the aqueous cleavage of the Sn-O bond of Sn(OH)3-OSi(OH)3 (a cluster model of a silicate of Sn) by HF, 3 further explicit waters, etchant at 1 mol/L, an alternative to the lowest path found, a path on which the metal first binds the new group
functional: ωB97M-V/C-PCM//B3LYP-D4
remark: this method missed its lab check; the metal has fewer neighbors than in many solids, so may react far more easily than its film; the metal may hold too few waters; ωB97M-V's barriers on metals are below measured ones; forms with a further bridge, which can be much lower, were left out
maximum Gibbs energy rise from the reactants or any minimum to a later transition state at 25 °C: 51.6 kJ/mol

the aqueous cleavage of the Ti-O bond of Ti(OH)2F-OTi(OH)3 (a cluster model of TiO2) by H3PO4, 3 further explicit waters, etchant at 1 mol/L, a path on which the metal first binds the new group
functional: r2SCAN-D4/SMD//B3LYP-D4
remark: this method missed its lab check; rough, as its top isn't a saddle; the metal has fewer neighbors than in many solids, so may react far more easily than its film; the metal may hold too few waters; ωB97M-V's barriers on metals are below measured ones; forms with a further bridge, which can be much lower, were left out
Δ‡G at 25 °C (greatest increase from the reactants or any preceding local minimum, counting those off the path): 55.4 kJ/mol
log10 of the per-bond transition state theory rate in s⁻¹ at 25 °C in 1 M etchant: 3.1

Si nitride Si-N bond cleavage by OH⁻ (Si(NHSiH3)(NH2)2-NHSiH3 cluster, aqueous phase), 3 extra explicit H2O, [etchant] = 1 M, associative alternative to the lowest pathway found
functional: ωB97M-V/C-PCM//B3LYP-D4
remark: this method missed its lab check; ωB97M-V's Si-N barriers are far below those from measured etch rates
maximum Gibbs energy rise from the reactants or any minimum to a later transition state at 25 °C: 71.2 kJ/mol

aqueous Ge-O scission with OH⁻ as the etching species (Ge(OH)F2-OGe(OH)3 cluster for GeO2), with 3 extra explicit water molecules and 1 M etchant, via an associative route
functional: ωB97M-V/SMD//B3LYP-D4
remark: this method missed its lab check
maximum Gibbs energy rise from the reactants or any minimum to a later transition state at 25 °C: 59.4 kJ/mol
log10 of the per-bond transition state theory rate in s⁻¹ at 25 °C in 1 M etchant: 2.4